formula, space group, system, method, remark, result
a-SiO2 surface terminated by 4.1 Si-CH3 nm⁻², -, "reaction MoOCl4 → MoOCl4* (with its Mo=O added across a bond of the surface's Si, which opens), at a gas pressure of 10 Pa, in a 1.45 nm² simulation cell", transition-state theory on HSE06-D3(BJ)//r²SCAN+rVV10, r2SCAN+rVV10 missed its lab check on sticking probabilities; an unconfirmed saddle; may include the release of crowding strain; one patch of a glass that a learned potential made; the slab may have a lower form; with estimated vibrations, "Arrhenius activation energy for reaction from the adsorbed state (250 °C) 1.48 eV; log10 of the surface reaction rate constant relative to the adsorbed state, k in s⁻¹, T = 250 °C -1.6; log10 of the reverse rate constant in s⁻¹ at 250 °C 8.3; log10(r_fwd / s⁻¹) per site at 250 °C, reverse reaction neglected -7.4"
amorphous In-Ga-Zn oxide (In:Ga:Zn = 3:1:1), -, "O atom (bonded to 1 In, 1 Ga and 2 Zn; 2.99 Å from the defect) at an O vacancy holding two H (charge 0; as two H on metals; the missing O was bonded to 3 In; nearest metals In at 2.0 Å, In at 2.2 Å, In at 2.5 Å, Zn at 2.6 Å and In at 3.6 Å)", HSE06 on r²SCAN geometries, such values missed their lab check; a learned potential made the glass, ¹⁷O quadrupolar coupling constant C_Q -3.43 MHz
β-Si3N4(0001) with 6.0 NH2 and 6.0 NH per nm², -, "Hf atom (bonded to 4 I, and to N of the surface) of intact adsorbed HfI4, coverage 0.67 per nm²", PBEsol ΔSCF on r²SCAN+rVV10 geometries, "not checked against measurements; less sure, as electrons probably drifted into a level that the hole pulls down; less sure for a transition metal in a compound", Hf 4f7/2 BE shift from Hf with 4 bonded I neighbors in HfI4 vapor -2.20 eV
HCl + Ga(OH)2(OGaF2(H2O))(H2O) → GaF2Cl(H2O) + Ga(OH)3(H2O) in aqueous solution, -, "1 molar in pure water, molecules treated as undissociated, explicit solvent omitted", r²SCAN-D4/SMD//B3LYP-D4, checked against only a few measurements, ΔG at 25 °C -17.7 kJ/mol
adsorbate-free Mo(110), -, "C atom (in C2H5; bonded to 2 H and C, and to 3 Mo of the surface) of reacted AlEt3 (split into C4H10Al (on Mo) and C2H5 (on Mo)), adsorbate coverage of 0.89 per nm²", r²SCAN ΔSCF on r²SCAN+rVV10 geometries, not checked against measurements; other products may be lower, "core-level C 1s binding-energy shift (relative to C bonded to 2 H, C and Al in gaseous AlEt3, after adding the adsorbate-free surface's work function) 0.00 eV; initial-state part of the C 1s shift (relative to C bonded to 2 H, C and Al in gaseous AlEt3, after adding the adsorbate-free surface's work function) 3.14 eV; final-state (screening) part of the C 1s shift (relative to C bonded to 2 H, C and Al in gaseous AlEt3, after adding the adsorbate-free surface's work function) -3.14 eV"
ordered Ge0.25Si0.75, P-4m2, "erbium at the germanium position, ordered phase of the alloy", DD-RSH-CAM, may be too deep; a charge may not be stable; a less sure level; this method missed its lab check; 4f levels left out, trap level E_t − E_v (+/0) 0.23 eV; trap depth E_c − E_t (+/0) 0.66 eV
dissociative ionization of gas-phase TaCl5(PH3) by electron impact to give TaCl4(PH3)⁺ + Cl + 2e⁻, -, -, PBE0-D3(BJ)//ωB97X-D3(BJ), not checked against measurements, reaction threshold energy from thermochemistry at 0 K 10.43 eV
the gas-phase dissociative electron attachment e⁻ + FSO3H → HOSFO + O⁻, -, parent molecule: fluorosulfonic acid, CCSD(T)//ωB97X-D3(BJ), not checked against measurements, reaction threshold energy from thermochemistry at 0 K 2.93 eV
Ga dangling bond (two As and one O neighbours) near the interface of Al2O3 on Ga-terminated GaAs(001), -, "0.8 Å into the GaAs from interface 1, the upper cation-terminated (001) face of GaAs against Al2O3, total charge 0, reaction: Ga-H + H′2 → Ga-H′ + HH′", r²SCAN+rVV10, "one path at one site in one model; the start was held apart, and is no minimum; a doubtful saddle; no saddle lies above both ends; not checked against measurements", activation barrier in the forward direction 0.00 eV
bare (100) face of TiN, -, "reaction C5H13O2Si* + H2 → C5H14O2Si + H* at a full inhibitor layer of trimethoxy(propyl)silane (bound by Si(nPr)(OMe)3 → SiC5H13O2* + CH3O*; 1.7 per nm²), slab cell with a surface area of 1.78 nm²", RPBE//r²SCAN+rVV10, r2SCAN+rVV10 missed its lab check on layers' densities and losses, E(separated products) − E(separated reactants) -0.22 eV
zinc-blende indium arsenide, "F-43m, No. 216", I_As, DD-RSH-CAM + a hydrogenic model with r²SCAN's band mass, "spin-orbit coupling matters here, and is left out; this method missed its lab check", trap level E_t − E_v (2+/+) 0.52 eV; trap depth E_c − E_t (2+/+) 0.01 eV; trap level E_t − E_v (+/0) 0.53 eV; trap depth E_c − E_t (+/0) 0.00 eV
Ru(EtCp)2 adsorbed on amorphous HfO2 with 6.7 OH per nm², -, "intact molecule, surface coverage 0.84 nm^-2", r²SCAN+rVV10, "one small patch, and a learned potential made the glass", "E_def,surf 0.06 eV; molecular deformation energy on adsorption 0.06 eV; interaction energy of the strained adsorbate and surface in the distortion/interaction analysis -1.47 eV; nonlocal dispersion component of E_ads -0.84 eV"
a-In–Ga–Zn–O with cation ratio In:Ga:Zn = 2:2:1, -, "Ga atom (bonded to 4 O; 3.86 Å from the defect) at interstitial H (charge -1; as a hydroxyl; nearest metals Ga at 2.4 Å, In at 2.6 Å, In at 2.7 Å, In at 3.2 Å and In at 3.2 Å)", LAK on r²SCAN geometries, "such values missed their lab check; a learned potential made the glass; metals trap two of the electrons, and in HSE06 such forms are almost never as stable as charge +1; includes a lasting rearrangement of the glass", gallium-71 quadrupolar coupling C_Q -15.8 MHz
Al3Ta, I4/mmm, "Al vacancy, site of multiplicity 2 and symmetry 4/mmm, D022 structure", PBEsol + dilute-defect thermodynamics, the same calculation in r2SCAN missed its lab check on diffusion in compounds, "Arrhenius formation energy at 300 °C at exact stoichiometry 1.60 eV; E_f^eff (300 °C, 0.2 at.% excess Al) 2.03 eV; E_f^eff (300 °C, 0.2 at.% excess Ta) 1.27 eV"
"peroxide O-O dimer (self-trapped holes, defect charge +2) in amorphous In-Ga-O (2:1 In:Ga)", -, "in the few-Å vicinity of a VBM O atom, initially threefold coordinated (Ga 1.94 Å, In 2.14 Å, In 2.14 Å)", HISS, "a learned potential made the glass; not checked against measurements, and a related check on crystals missed; one site in one model", trap depth E_c − E_t (2+/0) 1.69 eV; trap level E_t − E_v (2+/0) 1.71 eV
"gallium zinc oxide (amorphous, 1 Ga per 5 Zn)", -, "O atom (bonded to 2 Ga and 1 Zn; 3.24 Å from the defect) at interstitial H (charge +1; as a hydroxyl; nearest metals Ga at 2.3 Å, Zn at 2.6 Å, Ga at 2.7 Å, Zn at 2.9 Å and Zn at 3.1 Å)", r²SCAN, such values missed their lab check; a learned potential made the glass, ¹⁷O quadrupolar coupling constant C_Q 5.38 MHz; EFG asymmetry parameter η 0.49